First-principles data

According to PBEsol+SOC, Si at the Sb position (Si_{Sb}) (5-fold site) in USb2 (space group P4/nmm) (site fraction 1/16) has a N(E) within ~0.4 eV of EF of 1.661 states/eV per atom, a net spin magnetic moment per cell of 0.411 Bohr magnetons, a largest on-site spin moment of 1.416 Bohr magnetons and a largest absolute orbital contribution to an atom's magnetic moment of 2.467 Bohr magnetons.

At the r2SCAN+D3(BJ) level, Br substituting for Se (site 3 of 3) in TaW3S5Se3 (space group P1) (1 in 6) shows a N(E) within ~0.4 eV of EF of 0.232 states/eV per atom.

At the r2SCAN level, N at the O position (N_{O}) (next to 1 Nb) in MoNbO5 (space group P4/nmm) (site fraction 1/20) shows a N(E) within ~0.4 eV of EF of 0.272 states/eV per atom.

According to r2SCAN, Zn2AuCa (space group P21/m) has a N(E) within ~0.4 eV of EF of 0.472 states/eV per atom.

According to r2SCAN, a neutral Ta monovacancy (V_{Ta}) (next to 4 Mo, 4 Ta and 6 W) in Mo3W3Ta2 (space group Pmm2) (32 atoms/cell) has a N(E) within ~0.4 eV of EF of 0.543 states/eV per atom.

At the PBEsol level, Al at the W position (Al_{W}) in monoclinic WP2 (site fraction 1/12) shows a N(E) within ~0.4 eV of EF of 0.305 states/eV per atom.

According to r2SCAN, BeRu2Cr (space group Fm-3m) has a N(E) within ~0.4 eV of EF of 0.557 states/eV per atom.

According to r2SCAN-L, Sc7Ga3N2 (space group Cmmm) has a N(E) within ~0.4 eV of EF of 0.474 states/eV per atom.

At the HSEsol level, ZrHf2Co6Si6 (space group C2/m) shows a N(E) within ~0.4 eV of EF of 0.295 states/eV per atom.

According to optPBE-vdW, Cu at the Mn position (Cu_{Mn}) in Ni5Pd4Fe2Mn (space group P4/mmm) (site fraction 1/4) has a N(E) within ~0.4 eV of EF of 0.948 states/eV per atom, a spin polarisation of the electronic states near the Fermi level of -42.49 %, a net spin magnetic moment per cell of 51.08 Bohr magnetons and a largest on-site spin moment of 3.261 Bohr magnetons.

According to r2SCAN+SOC, Au at the Cu position (Au_{Cu}) in CuMgCa (space group P4/nmm) (12.5% Au substitution) has a N(E) within ~0.4 eV of EF of 0.535 states/eV per atom.

According to TM, Sr at the Nb position (Sr_{Nb}) in C15 Cr2Nb (site fraction 1/8) has a N(E) within ~0.4 eV of EF of 1.012 states/eV per atom.

According to PBEsol, a neutral Cu-on-Al antisite (next to 6 Al and 6 Cu) in NiCu2Al2 (space group R3m) (35-atom cell) has a N(E) within ~0.4 eV of EF of 0.480 states/eV per atom.

At the AM05 level, Lu2MgB6 (space group P6/mmm) shows a N(E) within ~0.4 eV of EF of 0.264 states/eV per atom.

According to PBEsol, Bi at the Sn position (Bi_{Sn}) in Sn2Zn3CuPt (space group P63/mmc) (site fraction 1/12) has a N(E) within ~0.4 eV of EF of 0.278 states/eV per atom.

At the HSE06 level, BiIn (space group P-6m2) (remark: doubtful: the cells may differ in a second way, such as a distortion that only some of them made, so their differences needn't come from the stated change) shows a N(E) within ~0.4 eV of EF of 0.471 states/eV per atom.

According to r2SCAN, Zr at the Ag position (Zr_{Ag}) in L1₂-ordered AgPt3 (site fraction 1/8) has a N(E) within ~0.4 eV of EF of 0.793 states/eV per atom.

At the PBEsol level, Si substituting for B (next to 4 N) in B5N4As (space group Imm2) (1 in 25) (remark: doubtful: the cell isn't fully relaxed) shows a N(E) within ~0.4 eV of EF of 0.051 states/eV per atom.

At the r2SCAN level, Nb substituting for Ni in L12 Ni3Fe (space group Pm-3m) (1 in 24) shows a N(E) within ~0.4 eV of EF of 0.648 states/eV per atom, a spin polarisation of the electronic states near the Fermi level of -56.94 %, a net spin magnetic moment per cell of 39.67 Bohr magnetons and a largest on-site spin moment of 3.197 Bohr magnetons.

According to v2-sregTM, a neutral Zr monovacancy (V_{Zr}) in Zr2Be17 (space group R-3m) (38 atoms/cell) has a N(E) within ~0.4 eV of EF of 0.181 states/eV per atom.

According to HSE06+D3(BJ), Zr at the Ta position (Zr_{Ta}) in 2H-TaSe2 (space group P63/mmc) (12.5% Zr substitution) (remark: doubtful: the cells may differ in a second way, such as a distortion that only some of them made, so their differences needn't come from the stated change) has a N(E) within ~0.4 eV of EF of 0.379 states/eV per atom.

At the PBEsol level, WAs4 (space group C2/c) shows a N(E) within ~0.4 eV of EF of 0.305 states/eV per atom.

According to r2SCAN+D3(BJ)-ATM, a neutral Al monovacancy (V_{Al}) (next to 3 Al, 8 Cu and 1 Ga) in Al4GaCu7 (space group P-1) (24 atoms/cell) (remark: doubtful) has a N(E) within ~0.4 eV of EF of 0.232 states/eV per atom.

According to LDA, In at the Bi position (In_{Bi}) in BiBa3O (space group Pm-3m) (site fraction 1/8) (remark: doubtful) has a N(E) within ~0.4 eV of EF of 0.522 states/eV per atom.

According to r2SCAN, a neutral Pt monovacancy (V_{Pt}) in Pt4CaP2 (space group P42/mnm) (28 atoms/cell) has a N(E) within ~0.4 eV of EF of 0.431 states/eV per atom.

According to r2SCAN, Sn2Co3 (space group R-3m) has a N(E) within ~0.4 eV of EF of 0.563 states/eV per atom, a spin polarisation of the electronic states near the Fermi level of -36.00 % and a largest on-site spin moment of 1.613 Bohr magnetons.

At the r2SCAN+D3(BJ) level, N at the S position (N_{S}) in Zr2PS2 (space group R-3m) (site fraction 1/14) shows a N(E) within ~0.4 eV of EF of 0.239 states/eV per atom.

At the WC level, Ru at the Al position (Ru_{Al}) in B2 AlRh (space group Pm-3m) (12.5% Ru substitution) shows a N(E) within ~0.4 eV of EF of 0.661 states/eV per atom, a spin polarisation of the electronic states near the Fermi level of -10.43 % and a largest on-site spin moment of 0.654 Bohr magnetons.

According to r2SCAN-L, GaPd3 (space group P63/mmc) has a N(E) within ~0.4 eV of EF of 0.809 states/eV per atom.

At the r2SCAN level, La2PTe (space group Pmmn) shows a N(E) within ~0.4 eV of EF of 0.396 states/eV per atom, a shear modulus (VRH average) of 36.45 GPa, a Young's modulus (Voigt–Reuss–Hill average) of 92.08 GPa, a Poisson's ratio (Hill) of 0.263, a speed of sound (longitudinal, polycrystalline) of 4.407 km s⁻¹ and a speed of sound (shear waves, polycrystal) of 2.498 km s⁻¹.

At the HSE06 level, GaNbTa2N (space group Cmc21) shows a N(E) within ~0.4 eV of EF of 0.340 states/eV per atom and a formation energy referenced to the Cmcm phases of Ta3GaN and Nb3GaN of -5.940 meV atom⁻¹.

At the HSE06 level, a neutral Pd monovacancy (V_{Pd}) in Pd3Sr2Ge (space group R-3m) (24 atoms/cell) shows a N(E) within ~0.4 eV of EF of 0.295 states/eV per atom.